gaseous AlCpH2 (name: (cyclopentadienyl)dihydridoaluminium) was studied in binary-encounter-Bethe (BEB) theory on G0W0 levels//ωB97X-D3(BJ) (remark: not checked against measurements), where its electron-impact TICS at 70 eV equals 15.7 Å², its electron-impact TICS at 100 eV equals 14.9 Å², its electron-impact TICS at 200 eV equals 11.5 Å², its electron-impact TICS at 500 eV equals 6.58 Å² and its electron-impact TICS at 1000 eV equals 3.95 Å². Within binary-encounter-Bethe (BEB) theory on Hartree-Fock orbitals with an ωB97M-V threshold, gaseous Mg(EtCp)F (name: (ethylcyclopentadienyl)fluoromagnesium) (remark: not checked against measurements) is found to have an electron-impact TICS at 70 eV of 18.1 Å², an electron-impact TICS at 100 eV of 17.8 Å², an electron-impact TICS at 200 eV of 14.4 Å², an electron-impact TICS at 500 eV of 8.52 Å² and an electron-impact TICS at 1000 eV of 5.19 Å². Within binary-encounter-Bethe (BEB) theory on G0W0 levels//ωB97X-D3(BJ), gaseous PH2(NiPr2) (name: (diisopropylamino)phosphine) (remark: not checked against measurements) is found to have an electron-impact TICS at 70 eV of 24.6 Å², an electron-impact TICS at 100 eV of 23.7 Å², an electron-impact TICS at 200 eV of 18.4 Å², an electron-impact TICS at 500 eV of 10.7 Å² and an electron-impact TICS at 1000 eV of 6.41 Å². Within binary-encounter-Bethe (BEB) theory on G0W0 levels//ωB97X-D3(BJ), gaseous WHEt5 (name: pentaethylhydridotungsten) (remark: not checked against measurements) is found to have an electron-impact TICS at 70 eV of 39.6 Å², an electron-impact TICS at 100 eV of 37.9 Å², an electron-impact TICS at 200 eV of 29.3 Å², an electron-impact TICS at 500 eV of 16.9 Å² and an electron-impact TICS at 1000 eV of 10.2 Å². gaseous RhH3 (name: rhodium trihydride) was studied in binary-encounter-Bethe (BEB) theory on G0W0 levels//ωB97X-D3(BJ) (remark: not checked against measurements), where its electron-impact TICS at 70 eV equals 8.48 Å², its electron-impact TICS at 100 eV equals 8.21 Å², its electron-impact TICS at 200 eV equals 6.59 Å², its electron-impact TICS at 500 eV equals 3.94 Å² and its electron-impact TICS at 1000 eV equals 2.41 Å². Within binary-encounter-Bethe (BEB) theory on G0W0 levels//ωB97X-D3(BJ), gaseous InMe2Et (name: ethyldimethylindium) (remark: not checked against measurements) is found to have an electron-impact TICS at 70 eV of 17.7 Å², an electron-impact TICS at 100 eV of 17.1 Å², an electron-impact TICS at 200 eV of 13.6 Å², an electron-impact TICS at 500 eV of 8.06 Å² and an electron-impact TICS at 1000 eV of 4.92 Å². Within binary-encounter-Bethe (BEB) theory on G0W0 levels//ωB97X-D3(BJ), gaseous ZnCl(NEt2) (name: chloro(diethylamido)zinc) (remark: not checked against measurements) is found to have an electron-impact TICS at 70 eV of 20.0 Å², an electron-impact TICS at 100 eV of 19.7 Å², an electron-impact TICS at 200 eV of 16.1 Å², an electron-impact TICS at 500 eV of 9.80 Å² and an electron-impact TICS at 1000 eV of 6.08 Å². Within binary-encounter-Bethe (BEB) theory on G0W0 levels//ωB97X-D3(BJ), gaseous SeH(NHMe) (name: hydrido(methylamido)selenium) (remark: not checked against measurements) is found to have an electron-impact TICS at 70 eV of 10.4 Å², an electron-impact TICS at 100 eV of 9.94 Å², an electron-impact TICS at 200 eV of 7.65 Å², an electron-impact TICS at 500 eV of 4.38 Å² and an electron-impact TICS at 1000 eV of 2.63 Å². gaseous Ir(CO)2 (name: dicarbonyliridium) was studied in binary-encounter-Bethe (BEB) theory on G0W0 levels//ωB97X-D3(BJ) (remark: not checked against measurements), where its electron-impact TICS at 70 eV equals 13.2 Å², its electron-impact TICS at 100 eV equals 13.0 Å², its electron-impact TICS at 200 eV equals 10.7 Å², its electron-impact TICS at 500 eV equals 6.49 Å² and its electron-impact TICS at 1000 eV equals 3.99 Å². gaseous Si(OH)(OEt) (name: ethoxo(hydroxo)silicon) was studied in binary-encounter-Bethe (BEB) theory on G0W0 levels//ωB97X-D3(BJ) (remark: not checked against measurements), where its electron-impact TICS at 70 eV equals 12.6 Å², its electron-impact TICS at 100 eV equals 12.4 Å², its electron-impact TICS at 200 eV equals 10.0 Å², its electron-impact TICS at 500 eV equals 5.94 Å² and its electron-impact TICS at 1000 eV equals 3.62 Å². gaseous PtCl2(cod) (name: dichloro(1,5-cyclooctadiene)platinum) was studied in binary-encounter-Bethe (BEB) theory on G0W0 levels//ωB97X-D3(BJ) (remark: not checked against measurements), where its electron-impact TICS at 70 eV equals 34.8 Å², its electron-impact TICS at 100 eV equals 33.6 Å², its electron-impact TICS at 200 eV equals 26.4 Å², its electron-impact TICS at 500 eV equals 15.4 Å² and its electron-impact TICS at 1000 eV equals 9.28 Å². gaseous IrH2Cl2 (name: dichlorodihydridoiridium) was studied in binary-encounter-Bethe (BEB) theory on G0W0 levels//ωB97X-D3(BJ) (remark: not checked against measurements), where its electron-impact TICS at 70 eV equals 14.1 Å², its electron-impact TICS at 100 eV equals 13.6 Å², its electron-impact TICS at 200 eV equals 10.6 Å², its electron-impact TICS at 500 eV equals 6.18 Å² and its electron-impact TICS at 1000 eV equals 3.73 Å². gaseous TeHEt (name: ethylhydridotellurium) was studied in binary-encounter-Bethe (BEB) theory on G0W0 levels//ωB97X-D3(BJ) (remark: not checked against measurements), where its electron-impact TICS at 70 eV equals 12.2 Å², its electron-impact TICS at 100 eV equals 11.3 Å², its electron-impact TICS at 200 eV equals 8.45 Å², its electron-impact TICS at 500 eV equals 4.73 Å² and its electron-impact TICS at 1000 eV equals 2.81 Å². gaseous Si(CH2Ph)Cl3 (name: (benzyl)trichlorosilane) was studied in binary-encounter-Bethe (BEB) theory on G0W0 levels//ωB97X-D3(BJ) (remark: not checked against measurements), where its electron-impact TICS at 70 eV equals 29.4 Å², its electron-impact TICS at 100 eV equals 28.2 Å², its electron-impact TICS at 200 eV equals 21.9 Å², its electron-impact TICS at 500 eV equals 12.6 Å² and its electron-impact TICS at 1000 eV equals 7.59 Å². Within binary-encounter-Bethe (BEB) theory on G0W0 levels//ωB97X-D3(BJ), gaseous InH2(SMe) (name: dihydrido(methanethiolato)indium) (remark: not checked against measurements) is found to have an electron-impact TICS at 70 eV of 12.6 Å², an electron-impact TICS at 100 eV of 12.0 Å², an electron-impact TICS at 200 eV of 9.40 Å², an electron-impact TICS at 500 eV of 5.54 Å² and an electron-impact TICS at 1000 eV of 3.38 Å². Within binary-encounter-Bethe (BEB) theory on G0W0 levels//ωB97X-D3(BJ), gaseous Ir(O2CH)2 (name: bis(formato)iridium) (remark: not checked against measurements) is found to have an electron-impact TICS at 70 eV of 16.7 Å², an electron-impact TICS at 100 eV of 16.8 Å², an electron-impact TICS at 200 eV of 14.1 Å², an electron-impact TICS at 500 eV of 8.71 Å² and an electron-impact TICS at 1000 eV of 5.39 Å².